r2SCAN+rVV10 run on a-Al2O3 (7.2 OH/nm²), band of the O-H stretch of hydrogen-bonded OH bonded to two Al (the higher in wavenumber of 2 such; one mode per cell) at the reacting site after the step O-H* + HfCl4 → O-HfCl3* + HCl, 1.1 nm² surface cell (remark: not checked against measurements; one small patch, and a learned potential made the glass; other bonds also changed, which the equation doesn't show; the product may have lower forms) finished: IR intensity per cell with the field normal to the surface = 68 km/mol
RPBE//rev-vdW-DF2 run on reaction hfac* + HI* → Hhfac* + I* on Cu(111), Hhfac: hexafluoroacetylacetone (enol), hfac: hexafluoroacetylacetonate (remark: the path may rise further; only an estimate, as no saddle converged) finished: activation barrier with respect to the separately adsorbed reactants = 0.49 eV
BEEF-vdW on rev-vdW-DF2 geometries run on bare (100) surface of TiC, ordered monolayer of the phosphonic acid C6H7O3P (R-PO(OH)2 → RPO3H* + ½ H2, R = phenyl), packing density 3.57 molecules/nm², 1 per supercell (remark: not checked against measurements) finished: ΔE_rxn per molecule (vs uncoated surface + gas, negative if favourable) = -1.66 eV, work function of the bare surface = 4.65 eV
DFT-r2SCAN run on amorphous In-Ga oxide (In:Ga = 1:5), O atom (bonded to 3 Ga; 3.65 Å from the defect) at interstitial H (charge +1; as a hydroxyl; nearest metals Ga at 2.3 Å, Ga at 2.5 Å, Ga at 2.5 Å, Ga at 2.7 Å and Ga at 3.2 Å) (remark: not checked against measurements; a learned potential made the glass; without the cell's charged background, about 0.2 eV higher per unit of positive charge; with the core hole its sign may differ) finished: O 1s binding energy shift in the initial-state approximation, relative to the O mean in the pristine film = 0.30 eV, initial-state O 1s core-level shift (CLS) from the same atom's binding energy in the pristine structure = 0.13 eV
r2SCAN on HSE06 geometries run on 4H-carborundum (space group P6_3mc), substitutional Be impurity at the C site (Be_C), 4H polytype, charge -1, spin 1/2, on the quasi-cubic site of C, about Cs symmetry, nucleus: Si with 4 C at 1.89 to 1.91 Å, 3.15 Å from the atom with the most spin (remark: the isotropic part lacks core polarization) finished: ²⁹Si isotropic hyperfine coupling constant = 3.33 MHz, ²⁹Si anisotropic HFCC A_aniso (A∥ = A_iso + 2A_aniso) = -1.53 MHz
LAK on r2SCAN geometries run on a-InGaZnO4 (cooling rate 3 K/ps), O atom (bonded to 2 In and 2 Zn; 2.76 Å from the defect) at an O vacancy (charge 0; the missing O was bonded to 2 In and 2 Zn; nearest metals In at 1.9 Å, In at 1.9 Å, Zn at 2.2 Å, Zn at 2.3 Å and Ga at 3.4 Å) (remark: such values missed their lab check; a learned potential made the glass) finished: electric quadrupole coupling constant C_Q of the O-17 nucleus = 2.66 MHz
HSE06 on r2SCAN+rVV10 geometries run on slab model of the antipolar orthorhombic Pbca ZrO2 (011) surface (free-standing, 3 cation layers), indices based on a 10.1 × 5.3 × 5.1 Å unit cell, bare surfaces (remark: not checked against measurements; the film left that phase as it relaxed, and what it became depends on the search) finished: surface excess energy per unit area relative to the parent crystal, averaged over both sides = 1.167 J/m^2, ΔE_tot w.r.t. the bulk P21/c phase = 949.5 meV per cation
HISS run on alpha-quartz silicon(IV) oxide, defect pair of a Na interstitial and a substitutional Ge impurity at the Si site (Na_i–Ge_Si), total magnetic moment 0 μB for q = +1 and 1 μB for q = 0, metastable configuration at q = +1 (remark: one charge is never the lowest (negative U); one vibration describes it poorly; such values missed their lab check) finished: mean number of phonons emitted (Huang–Rhys factor) on relaxing in charge state +1 from the charge 0 geometry = 130, effective phonon frequency ħΩ for charge state +1 in the +1/0 configuration coordinate diagram = 22 meV, effective phonon frequency ħΩ for charge state 0 in the +1/0 configuration coordinate diagram = 28 meV, spectral width of the emission at T = 0 K (h⁺ capture, initial q = 0) = 0.67 eV
r2SCAN+rVV10 run on In_3 on ML 1T-HfS2, best structure from the search, no reaction with the substrate (remark: this method missed its lab check) finished: energy per atom to break the cluster up completely into isolated adatoms on the surface = -0.13 eV, energy to remove one atom from the cluster as an isolated adatom = -0.20 eV, Eb/n relative to isolated gas-phase atoms (positive = bound) = 2.13 eV
DFT-r2SCAN run on V_O defect in the interface region of a-HfO2 on a-Al2O3, 4.1 Å inside amorphous HfO2 from interface 1, site with 3 bonds to Hf, EF set at EV of amorphous HfO2, exchange with O2 molecules (remark: one site in one model; not checked against measurements) finished: formation energy of the defect with charge q = +1 = 4.31 eV, formation energy of the defect with charge q = 0 = 7.10 eV, formation energy of the defect with charge q = -1 = 11.22 eV, formation energy of the defect with charge q = -2 = 15.53 eV
HSE06 ΔSCF on r2SCAN geometries run on amorphous Ga-Zn oxide (Ga:Zn = 1:5), Zn atom (neighbours O at 1.92, 1.96 and 1.99 Å; H at 1.61 Å; nearest metal Zn at 2.84 Å; 1.61 Å from the defect) at an O vacancy holding two H (charge 0; as two H on metals; the missing O was bonded to 4 Zn; nearest metals Zn at 1.6 Å, Zn at 2.1 Å, Zn at 2.1 Å, Zn at 2.7 Å and Zn at 3.5 Å) (remark: not checked against measurements; a learned potential made the glass; includes a lasting rearrangement of the glass) finished: Zn 2p XPS binding energy shift vs. the mean over Zn atoms in the defect-free film = 0.06 eV
r2SCAN+rVV10 run on single Cu atom adsorbed on the Al(111) surface at a biaxial tensile strain of 1.5% finished: nearest-neighbour distance to Al at the saddle point for the most facile hop = 2.33 angstrom, saddle-point height over the outermost atom of the clean surface, lowest-energy hopping path = 1.57 angstrom, Bader charge at the saddle point of the lowest-barrier hop = -1.20 e, absolute Hirshfeld spin moment of the adatom at the saddle point of the easiest hop = 0.00 μB
HSE06-D3(BJ)//r2SCAN+rVV10 with a ωB97M-V cluster correction run on β-Si3N4(0001) with 6.0 NH2 and 6.0 NH per nm², reaction N-H* + N-B(NH2)2* → (N)2B(NH2)* + NH3 (condensation; following N-H* + BCl3 → N-BCl2* + HCl and then N-BCl2* + NH3 → N-BCl(NH2)* + HCl and then N-BCl(NH2)* + NH3 → N-B(NH2)2* + HCl; the grafted B is bonded to one NH of the surface), 1.50 nm² cell (remark: not checked against measurements) finished: energy of reaction including desorption of the gaseous product = 1.04 eV, surface reaction energy before desorption of the gaseous product = 1.16 eV
r2SCAN+rVV10 on r2SCAN geometries run on extra Ti atom in OSG (SiCOH) with a methyl group on every Si, q = 0, cell-to-cell mean (remark: not checked against measurements; the glass is a bond-switching model; a saddle is unconfirmed; an electronic state is unsure; a lower path may be missing; charge or spin leaves the guest in some cells) finished: energy barrier to migrate 10 Å from the most stable site = 4.08 eV
DFT-r2SCAN run on 180° domain wall on (110) in polar orthorhombic (Pca21) HfO2, tetragonal pattern kept, polar planes in register (remark: not checked against measurements) finished: energy barrier for rigid translation of the entire wall by one step, O crossing the cation plane = 665.1 mJ/m², change in polarisation across the wall, with O crossing the cation plane = 138.7 μC cm⁻²
optB88-vdW//rev-vdW-DF2 run on reaction MoCp2Cl2* → MoCp2Cl* + Cl* on Mo(110) (remark: the same calculation in rev-vdW-DF2 missed its lab check; it probably has a faster way to split; further bonds break past the saddle) finished: activation energy from the adsorbed reactant = 0.28 eV, TS energy vs. gas-phase reactant = -2.81 eV
r2SCAN ΔSCF on r2SCAN+rVV10 geometries run on bare Pt(111), surface Pt atom (bonded to 9 Pt, and to F of the adsorbate; 0.1 Å above the adsorbate-free surface's top heavy atom) beside adsorbed atomic F, coverage 0.94 per nm² (remark: its lab check passed, but had no case like this) finished: Pt 4f7/2 core-level binding energy (CLBE, Fermi-level reference, aligned to one measured peak) = 71.52 eV, XPS chemical shift of Pt 4f7/2 from the substrate component = 0.46 eV, Pt 4f7/2 BE shift from the substrate line (initial-state part only) = 0.36 eV, ΔBE_final(Pt 4f7/2) vs. substrate peak = 0.10 eV
r2SCAN+rVV10 run on amorphous hydrogenated silicon carbonitride (a-SiCN:H) containing 21 at.% hydrogen (Si46N32C26H28 model), reaction Si-H + HBr → Si-Br + H2 of one molecule with one Si-H bond, at one 1.49 Å bond picked as typical, with the attacked Si bonded to 1 H, 1 N and 2 C, and the leaving H to 1 Si, at the transition state (remark: the glass is a bond-switching model) finished: imag. freq. (rest of host fixed) = 392 cm⁻¹, distance of the departing hydrogen atom from the attacked silicon atom = 1.63 angstrom, Si–Br_mol distance at the attacked Si = 2.87 angstrom, distance of the transferred hydrogen atom from the molecule's bromine atom = 1.72 angstrom, internuclear distance r between the leaving and transferred H atoms = 0.94 angstrom
PBE0-D3(BJ) on r2SCAN+rVV10 geometries run on silicon-rich hydrogenated amorphous silicon nitride (SiN:H) with 13% H (modelled as Si52N56H16), reaction Si-Si + H2 → Si-H + H-Si of one molecule with one Si-Si bond, at one 2.37 Å bond picked as typical, with the attacked Si bonded to 2 N and 2 Si, and the leaving Si to 1 H, 2 N and 1 Si at angles of 100°, 114° and 119° to the bond (remark: not checked against measurements; the glass is a bond-switching model) finished: E(pre-reaction complex) − E(empty glass) − E(free molecule) = -0.16 eV
HSE06 on r2SCAN geometries run on amorphous In-Ga oxide (In:Ga = 2:1), O atom (neighbours In at 2.08 Å (which has 5 O), In at 2.09 Å (5 O), In at 2.24 Å (6 O); 2.63 Å from the defect) at an O vacancy (charge +2; the missing O was bonded to 2 In and 1 Ga; nearest metals Ga at 2.1 Å, In at 2.3 Å, In at 2.4 Å, In at 3.4 Å and In at 3.6 Å) (remark: such values missed their lab check; a learned potential made the glass) finished: electric quadrupole coupling constant C_Q of the O-17 nucleus = 5.39 MHz, EFG asymmetry parameter η = 0.69
r2SCAN molecular dynamics run on gallium(III) antimonide (space group F-43m), Ga knock-on, struck atom coordinated to 4 Sb, 144 atoms per cell, 0 K, momentum transfer along [1 1 0.17], 28° off the direction to a bonded atom, Ga lying 4.3 Å downrange at a lateral offset of 0.5 Å (remark: not checked against measurements; from the kinematics of one head-on collision with a free atom) finished: E_min of H ions to transfer Ed (any surviving defect) = 203 eV, E_min of He ions to transfer Ed (any surviving defect) = 55.5 eV, E_min of B ions to transfer Ed (any surviving defect) = 24.5 eV, E_min of F ions to transfer Ed (any surviving defect) = 16.9 eV, E_min of Ar ions to transfer Ed (any surviving defect) = 12.3 eV, E_min of As ions to transfer Ed (any surviving defect) = 11.4 eV
DFT-HSE06 run on GeAsSe (space group Pnna), P interstitial (P_i) (remark: a lower state may be missing; the guest may have taken a host atom's site; a charge may not be stable; this method missed its lab check) finished: (1+/0) donor level above the valence band = 0.91 eV, donor ionization energy (1+/0) = 1.38 eV
rev-vdW-DF2 run on H-terminated Si(110) (apart from the reaction site), band of the bend of SiH bonded to Ge and two Si (2 modes per cell) at the reacting site after the step Cl* + H* → HCl(g) (at two bonded surface atoms (Ge-Cl and Ge-H)), 1.3 nm² surface cell (remark: not checked against measurements; the product may have lower forms) finished: IR intensity per cell with the field normal to the surface = 2.0 km/mol
r2SCAN ΔSCF on HSE06 geometries run on SiO2 on the polar planes of Al0.25Ga0.75N, O atom (bonded to 1 Si at 1.58 Å and 1 Ga at 1.80 Å with an angle of 124°; 3.1 Å from the defect's centre; 1.4 Å into the amorphous SiO2 from the interface at the N face (000-1) of Al0.25Ga0.75N) at an N dangling bond (backed by two Ga and one Al) with O in place of the N (charge 0; 1.1 Å into the Al0.25Ga0.75N from the interface at the N face (000-1) of Al0.25Ga0.75N) in a stack (remark: atoms' shifts narrowly missed their lab check; one small model of the interface) finished: ΔEB(O 1s) referenced to the average line position inside the a-SiO2 layer without the defect = -0.89 eV